| crystal | space group | case | functional | outer atoms move out from slab middle (Na) [Å] |
|---|---|---|---|---|
| Na3Ca2BiO6 | No. 70 | (0 0 1) face, outermost layer Na, subsurface CaO2 | r2SCAN | -0.15 |